Simulation summary

ordered K₀.₅Na₀.₅MgAs [P4mm]
functional: PBE0
stiffness matrix element C33: 39.53 GPa
stiffness matrix element C44: 9.73 GPa
Poisson's ratio (Voigt–Reuss–Hill average): 0.273
polycrystalline P-wave velocity: 4.283 km s⁻¹
shear sound speed (polycrystalline): 2.392 km s⁻¹
elastic-constant Debye temperature TD: 270.7 K